{"compound": "aqueous cleavage of the Si-H bond of Si-H at a corner of a ten-atom cage cut from silicon and capped with H, as on a (111) face (a cluster model of silicon) by F⁻", "system": "3 extra explicit H2O, [etchant] = 1 M, associative pathway", "method": "ωB97M-V/C-PCM//B3LYP-D4", "remark": "this method missed its lab check", "relative Gibbs energy of the post-reaction complex (25 °C, separated reactants as zero) [kJ mol⁻¹]": -10.0}
{"compound": "hydrolytic cleavage of the Si-C bond in aqueous SiF3-CH3 (a cluster representing a low-k OSG dielectric)", "system": "microsolvated by 4 additional waters, in pure water, associative channel", "method": "ωB97M-V/SMD//B3LYP-D4", "remark": "this method missed its lab check", "relative Gibbs energy of the post-reaction complex (25 °C, separated reactants as zero) [kJ mol⁻¹]": -58.5}
{"compound": "Si–N bond cleavage in the silicon oxynitride cluster model Si(OSiH3)2(NH2)-NHSiH3 by H3PO4 in aqueous solution", "system": "3 extra explicit H2O, [etchant] = 1 M, associative pathway", "method": "ωB97M-V/SMD//B3LYP-D4", "remark": "this method missed its lab check", "relative Gibbs energy of the post-reaction complex (25 °C, separated reactants as zero) [kJ mol⁻¹]": -28.7}
{"compound": "ZrO2 etching by aqueous HF2⁻ plus NH4⁺ (cluster Zr(OH)3-OZr(OH)3, Zr-O bond broken)", "system": "via initial addition of the incoming ligand to the metal, 1 M etchant as a preformed complex, 3 added explicit waters", "method": "r2SCAN-D4/SMD//B3LYP-D4", "remark": "this method missed its lab check; includes the metal's uptake of water; the metal may hold too few waters; forms with a further bridge, which can be much lower, were left out", "relative Gibbs energy of the post-reaction complex (25 °C, separated reactants as zero) [kJ mol⁻¹]": -99.1}
{"compound": "H3O⁺-promoted hydrolysis of the Si–N bond of the Si3N4 model cluster SiF3-NH2 in water", "system": "3 extra explicit H2O, [etchant] = 1 M, associative pathway", "method": "LC-ωPBE-D3(BJ)/SMD//B3LYP-D4", "remark": "this method missed its lab check; probably too high, as the hydronium must stay beside the bond", "relative Gibbs energy of the post-reaction complex (25 °C, separated reactants as zero) [kJ mol⁻¹]": -57.7}
{"compound": "aqueous cleavage of the Si-N bond of Si(NH2)3-NH2 (a cluster model of silicon nitride) by HO2⁻ (keeping its O-O bond)", "system": "3 extra explicit H2O, [etchant] = 1 M, associative pathway", "method": "PBE0-D3(BJ)/SMD//B3LYP-D4", "remark": "this method missed its lab check", "relative Gibbs energy of the post-reaction complex (25 °C, separated reactants as zero) [kJ mol⁻¹]": -29.6}
{"compound": "aqueous cleavage of the Si-O bond of Si(CH2NH2)(OH)2-OSiH3 (a cluster model of a low-k film or a silane's monolayer) by water (helped by H3PO4)", "system": "3 extra explicit H2O, [etchant] = 1 M, associative pathway", "method": "ωB97M-V/C-PCM//B3LYP-D4", "remark": "this method missed its lab check", "relative Gibbs energy of the post-reaction complex (25 °C, separated reactants as zero) [kJ mol⁻¹]": -41.9}
{"compound": "the aqueous cleavage of the Si-N bond of Si(NH2)2F-NHSiH3 (a cluster model of silicon nitride) by F⁻ with NH4⁺", "system": "3 further explicit waters, etchant at 1 mol/L, its parts already together, associative path", "method": "LC-ωPBE-D3(BJ)/SMD//B3LYP-D4", "remark": "this method missed its lab check", "relative Gibbs energy of the post-reaction complex (25 °C, separated reactants as zero) [kJ mol⁻¹]": -61.1}
{"compound": "attack of aqueous HF2⁻ on SiGe beneath its native oxide (modeled by the Si(OSiH3)3-GeH3 cluster) with rupture of the Si–Ge bond", "system": "3 extra explicit H2O, [etchant] = 1 M, associative pathway", "method": "PBE0-D3(BJ)/SMD//B3LYP-D4", "remark": "this method missed its lab check", "relative Gibbs energy of the post-reaction complex (25 °C, separated reactants as zero) [kJ mol⁻¹]": -67.1}
{"compound": "the aqueous cleavage of the Sn-O bond of Sn(OH)3-OSn(OH)3 (a cluster model of SnO2) by HF2⁻", "system": "3 further explicit waters, etchant at 1 mol/L, a path on which the metal first binds the new group", "method": "ωB97M-V/SMD//B3LYP-D4", "remark": "this method missed its lab check; includes the metal's uptake of water; the metal may hold too few waters; forms with a further bridge, which can be much lower, were left out", "relative Gibbs energy of the post-reaction complex (25 °C, separated reactants as zero) [kJ mol⁻¹]": -102.1}
{"compound": "aqueous oxidation of the Si-Si bond of SiH2-SiH2 in the ring SiH2(SiH2)3 (a cluster model of amorphous silicon) by HO2⁻", "system": "stepwise oxidative pathway, 1 M etchant, 3 added explicit waters", "method": "DLPNO-CCSD(T)/CBS//B3LYP-D4 plus ωB97M-V/SMD solvation", "remark": "this method missed its lab check", "relative Gibbs energy of the post-reaction complex (25 °C, separated reactants as zero) [kJ mol⁻¹]": -546.2}
{"compound": "Si–Ge bond cleavage in SiH(GeH3)F-GeH3 (a cluster model of SiGe) by HF2⁻ in aqueous solution", "system": "3 extra explicit H2O, [etchant] = 1 M, associative pathway", "method": "ωB97M-V/C-PCM//B3LYP-D4", "remark": "this method missed its lab check", "relative Gibbs energy of the post-reaction complex (25 °C, separated reactants as zero) [kJ mol⁻¹]": -91.9}